Calculated properties

- MgFe2O4 (space group Imma): r2SCAN+U hole mass (along c) 1.1 m_e, hole mass (along a) 1.6 m_e, hole mass (along b) 3.4 m_e
- hexagonal LaFe$_6$Si$_6$ (space group P6/mmm, hexagonal): r2SCAN meta-GGA electrons per atom (filled shells, La 5d) 3.0, band centre from the Fermi level (filled shells, La 5d) -3.77 eV, electrons per atom (filled shells, La 4f) 0.2, band centre from the Fermi level (filled shells, La 4f) -2.66 eV, electrons per atom (filled shells, Fe 3d) 6.8, band centre from the Fermi level (filled shells, Fe 3d) -2.82 eV
- tetragonal SrPdPtGe$_2$ (space group P4/nmm, tetragonal): r2SCAN meta-GGA electrons per atom (filled shells, Ge 4p) 3.0, band centre from the Fermi level (filled shells, Ge 4p) -3.32 eV
- rhombohedral Mg$_4$HfNb$_3$N$_8$ (space group R-3m, rhombohedral): r2SCAN meta-GGA reflectance (450 nm) 32 %, reflectance (550 nm) 18 %, reflectance (633 nm) 9 %, reflectance (650 nm) 7 %
- C14H16N2O2S4 (space group P21/c): r2SCAN+rVV10 mean Bader charge (C) 0.19 e, mean Bader charge (H) 0.12 e, mean Bader charge (O) -1.19 e, mean Bader charge (N) -1.33 e, mean Bader charge (S) 0.10 e
- Rb4La3CeSe8 (space group R-3m): r2SCAN+rVV10 volume 33.5 Å³/atom
- Ag6GaAl5 (space group C2/m): r2SCAN meta-GGA absorption of a small sphere in water (400 to 700 nm) 10 μm²/μm³, absorption of a small sphere in water (700 to 1350 nm) 2.9 μm²/μm³
- tetragonal SrRhSn$_3$ (space group I4mm, tetragonal), tin-119 Mössbauer spectra: r2SCAN meta-GGA mean isomer shift against CaSnO3 or SnO2 2.14 mm/s